First-principles data

[LAK] monoclinic AlGaO3 in C2/m (remark: doubtful: it includes the strain energy of another functional's geometry): energy of mixing from Ga2O3 and Al2O3 in the C2/m structure = 9.884 meV/atom